DFT results

r2SCAN+rVV10 predicts that melt-quenched amorphous Si-Mg-O-N (cation ratio Si:Mg = 69:31, N/(N+O) = 0.25) (remark: a learned potential made the glass; this method failed its lab check; its conductivities tend to be low) has a Allen-Feldman thermal conductivity (600 K) of 1.36 W/(m K).

r2SCAN+rVV10 predicts that amorphous Si78B22 oxynitride with 70% N (remark: a learned potential made the glass; this method failed its lab check; its conductivities tend to be low) has a Allen-Feldman thermal conductivity (100 K) of 0.451 W/(m K), a Allen-Feldman thermal conductivity (150 K) of 0.721 W/(m K), a Allen-Feldman thermal conductivity (200 K) of 0.932 W/(m K), a Allen-Feldman thermal conductivity (250 K) of 1.09 W/(m K), a Allen-Feldman thermal conductivity (400 K) of 1.39 W/(m K) and a Allen-Feldman thermal conductivity (500 K) of 1.49 W/(m K).

r2SCAN+rVV10 gives melt-quenched amorphous Ge–Sb–Se (49 at.% Ge, 18 at.% Sb and 33 at.% Se) (remark: a learned potential made the glass; this method failed its lab check; its conductivities tend to be low) a Allen-Feldman thermal conductivity (600 K) of 0.206 W/(m K).

r2SCAN+rVV10 gives amorphous H46Si30N14O10 at 1.978 g/cm³ (remark: a learned potential made the glass; this method failed its lab check; its conductivities tend to be low) a Allen-Feldman thermal conductivity (100 K) of 0.297 W/(m K), a Allen-Feldman thermal conductivity (150 K) of 0.388 W/(m K), a Allen-Feldman thermal conductivity (200 K) of 0.453 W/(m K), a Allen-Feldman thermal conductivity (250 K) of 0.506 W/(m K), a Allen-Feldman thermal conductivity (400 K) of 0.617 W/(m K) and a Allen-Feldman thermal conductivity (500 K) of 0.662 W/(m K).

r2SCAN+rVV10 gives melt-quenched amorphous NbTiAlSiOx (Nb:Ti:Al:Si = 62:20:11:7) (remark: a learned potential made the glass; this method failed its lab check; its conductivities tend to be low) a Allen-Feldman thermal conductivity (100 K) of 0.433 W/(m K), a Allen-Feldman thermal conductivity (150 K) of 0.602 W/(m K), a Allen-Feldman thermal conductivity (200 K) of 0.723 W/(m K), a Allen-Feldman thermal conductivity (250 K) of 0.812 W/(m K), a Allen-Feldman thermal conductivity (400 K) of 0.965 W/(m K) and a Allen-Feldman thermal conductivity (500 K) of 1.02 W/(m K).

r2SCAN+rVV10 gives melt-quenched amorphous Si₀.₁₀₅C₀.₈₉₅:H (5 at.% H, density 2.803 g/cm³) (remark: a learned potential made the glass; this method failed its lab check; its conductivities tend to be low) a Allen-Feldman thermal conductivity (600 K) of 2.20 W/(m K).

r2SCAN+rVV10 predicts that melt-quenched amorphous SiMgPOx (Si:Mg:P = 84:10:6) (remark: a learned potential made the glass; this method failed its lab check; its conductivities tend to be low) has a Allen-Feldman thermal conductivity (600 K) of 1.06 W/(m K).

r2SCAN+rVV10 predicts that melt-quenched amorphous In–As–Se (5 at.% In, 32 at.% As and 63 at.% Se) (remark: a learned potential made the glass; this method failed its lab check; its conductivities tend to be low) has a Allen-Feldman thermal conductivity (600 K) of 0.154 W/(m K).

r2SCAN+rVV10 predicts that melt-quenched amorphous LaHfAlOx (La:Hf:Al = 46:31:23) (remark: a learned potential made the glass; this method failed its lab check; its conductivities tend to be low) has a Allen-Feldman thermal conductivity (100 K) of 0.394 W/(m K), a Allen-Feldman thermal conductivity (150 K) of 0.530 W/(m K), a Allen-Feldman thermal conductivity (200 K) of 0.628 W/(m K), a Allen-Feldman thermal conductivity (250 K) of 0.695 W/(m K), a Allen-Feldman thermal conductivity (400 K) of 0.800 W/(m K) and a Allen-Feldman thermal conductivity (500 K) of 0.832 W/(m K).

r2SCAN+rVV10 predicts that melt-quenched amorphous YSiBAlOx (Y:Si:B:Al = 35:30:20:15) (remark: a learned potential made the glass; this method failed its lab check; its conductivities tend to be low) has a Allen-Feldman thermal conductivity (100 K) of 0.404 W/(m K), a Allen-Feldman thermal conductivity (150 K) of 0.540 W/(m K), a Allen-Feldman thermal conductivity (200 K) of 0.630 W/(m K), a Allen-Feldman thermal conductivity (250 K) of 0.693 W/(m K), a Allen-Feldman thermal conductivity (400 K) of 0.797 W/(m K) and a Allen-Feldman thermal conductivity (500 K) of 0.832 W/(m K).

r2SCAN+rVV10 predicts that melt-quenched amorphous Si-Ca-O-N (cation ratio Si:Ca = 86:14, N/(N+O) = 0.25) (remark: a learned potential made the glass; this method failed its lab check; its conductivities tend to be low) has a Allen-Feldman thermal conductivity (600 K) of 1.12 W/(m K).

r2SCAN+rVV10 predicts that melt-quenched amorphous Si₀.₂C₀.₆₃₇N₀.₁₆₃:H (20 at.% H, density 2.572 g/cm³) (remark: a learned potential made the glass; the alloy has partly unmixed; this method failed its lab check; its conductivities tend to be low) has a Allen-Feldman thermal conductivity (600 K) of 1.67 W/(m K).

r2SCAN+rVV10 predicts that melt-quenched amorphous aluminum boron oxide (B/(Al+B) = 0.46) (remark: a learned potential made the glass; this method failed its lab check; its conductivities tend to be low) has a Allen-Feldman thermal conductivity (100 K) of 0.428 W/(m K), a Allen-Feldman thermal conductivity (150 K) of 0.631 W/(m K), a Allen-Feldman thermal conductivity (200 K) of 0.783 W/(m K), a Allen-Feldman thermal conductivity (250 K) of 0.896 W/(m K), a Allen-Feldman thermal conductivity (400 K) of 1.09 W/(m K) and a Allen-Feldman thermal conductivity (500 K) of 1.16 W/(m K).

r2SCAN+rVV10 predicts that melt-quenched amorphous SiN (atomic ratio Si:N = 63:37, density 2.482 g/cm³) (remark: a learned potential made the glass; this method failed its lab check; its conductivities tend to be low) has a Allen-Feldman thermal conductivity (100 K) of 0.419 W/(m K), a Allen-Feldman thermal conductivity (150 K) of 0.615 W/(m K), a Allen-Feldman thermal conductivity (200 K) of 0.746 W/(m K), a Allen-Feldman thermal conductivity (250 K) of 0.833 W/(m K), a Allen-Feldman thermal conductivity (400 K) of 0.966 W/(m K) and a Allen-Feldman thermal conductivity (500 K) of 1.01 W/(m K).

r2SCAN+rVV10 predicts that melt-quenched amorphous TiLaOx (Ti:La = 75:25) (remark: a learned potential made the glass; this method failed its lab check; its conductivities tend to be low) has a Allen-Feldman thermal conductivity (100 K) of 0.447 W/(m K), a Allen-Feldman thermal conductivity (150 K) of 0.641 W/(m K), a Allen-Feldman thermal conductivity (200 K) of 0.784 W/(m K), a Allen-Feldman thermal conductivity (250 K) of 0.886 W/(m K), a Allen-Feldman thermal conductivity (400 K) of 1.05 W/(m K) and a Allen-Feldman thermal conductivity (500 K) of 1.10 W/(m K).

r2SCAN+rVV10 gives melt-quenched amorphous AlSiMgPOx (Al:Si:Mg:P = 40:30:23:7) (remark: a learned potential made the glass; this method failed its lab check; its conductivities tend to be low) a Allen-Feldman thermal conductivity (100 K) of 0.496 W/(m K), a Allen-Feldman thermal conductivity (150 K) of 0.736 W/(m K), a Allen-Feldman thermal conductivity (200 K) of 0.907 W/(m K), a Allen-Feldman thermal conductivity (250 K) of 1.03 W/(m K), a Allen-Feldman thermal conductivity (400 K) of 1.23 W/(m K) and a Allen-Feldman thermal conductivity (500 K) of 1.30 W/(m K).

r2SCAN+rVV10 gives amorphous Si66N26C8 at 2.588 g/cm³ (remark: a learned potential made the glass; this method failed its lab check; its conductivities tend to be low) a Allen-Feldman thermal conductivity (100 K) of 0.442 W/(m K), a Allen-Feldman thermal conductivity (150 K) of 0.636 W/(m K), a Allen-Feldman thermal conductivity (200 K) of 0.761 W/(m K), a Allen-Feldman thermal conductivity (250 K) of 0.841 W/(m K), a Allen-Feldman thermal conductivity (400 K) of 0.956 W/(m K) and a Allen-Feldman thermal conductivity (500 K) of 0.989 W/(m K).

r2SCAN+rVV10 gives melt-quenched amorphous TaAlZrOx (Ta:Al:Zr = 89:6:5) (remark: a learned potential made the glass; this method failed its lab check; its conductivities tend to be low) a Allen-Feldman thermal conductivity (100 K) of 0.357 W/(m K), a Allen-Feldman thermal conductivity (150 K) of 0.483 W/(m K), a Allen-Feldman thermal conductivity (200 K) of 0.574 W/(m K), a Allen-Feldman thermal conductivity (250 K) of 0.643 W/(m K), a Allen-Feldman thermal conductivity (400 K) of 0.761 W/(m K) and a Allen-Feldman thermal conductivity (500 K) of 0.801 W/(m K).

r2SCAN+rVV10 gives melt-quenched amorphous AlHfSrOx (Al:Hf:Sr = 77:17:6) (remark: a learned potential made the glass; this method failed its lab check; its conductivities tend to be low) a Allen-Feldman thermal conductivity (600 K) of 1.35 W/(m K).

r2SCAN+rVV10 predicts that melt-quenched amorphous SiLaBOx (Si:La:B = 60:24:16) (remark: a learned potential made the glass; this method failed its lab check; its conductivities tend to be low) has a Allen-Feldman thermal conductivity (600 K) of 0.767 W/(m K).

r2SCAN+rVV10 predicts that melt-quenched amorphous Si-Ca-O-N (cation ratio Si:Ca = 69:31, N/(N+O) = 0.5) (remark: a learned potential made the glass; this method failed its lab check; its conductivities tend to be low) has a Allen-Feldman thermal conductivity (600 K) of 1.17 W/(m K).

r2SCAN+rVV10 gives amorphous Ga62Zn38 oxide (remark: a learned potential made the glass; this method failed its lab check; its conductivities tend to be low) a Allen-Feldman thermal conductivity (100 K) of 0.471 W/(m K), a Allen-Feldman thermal conductivity (150 K) of 0.608 W/(m K), a Allen-Feldman thermal conductivity (200 K) of 0.697 W/(m K), a Allen-Feldman thermal conductivity (250 K) of 0.757 W/(m K), a Allen-Feldman thermal conductivity (400 K) of 0.850 W/(m K) and a Allen-Feldman thermal conductivity (500 K) of 0.879 W/(m K).

r2SCAN+rVV10 predicts that amorphous Hf57Ti23La20 oxide (remark: a learned potential made the glass; this method failed its lab check; its conductivities tend to be low) has a Allen-Feldman thermal conductivity (100 K) of 0.393 W/(m K), a Allen-Feldman thermal conductivity (150 K) of 0.547 W/(m K), a Allen-Feldman thermal conductivity (200 K) of 0.662 W/(m K), a Allen-Feldman thermal conductivity (250 K) of 0.746 W/(m K), a Allen-Feldman thermal conductivity (400 K) of 0.881 W/(m K) and a Allen-Feldman thermal conductivity (500 K) of 0.922 W/(m K).

r2SCAN+rVV10 predicts that amorphous Zr77Al12Ti11 oxide (remark: a learned potential made the glass; this method failed its lab check; its conductivities tend to be low) has a Allen-Feldman thermal conductivity (100 K) of 0.485 W/(m K), a Allen-Feldman thermal conductivity (150 K) of 0.703 W/(m K), a Allen-Feldman thermal conductivity (200 K) of 0.861 W/(m K), a Allen-Feldman thermal conductivity (250 K) of 0.972 W/(m K), a Allen-Feldman thermal conductivity (400 K) of 1.15 W/(m K) and a Allen-Feldman thermal conductivity (500 K) of 1.20 W/(m K).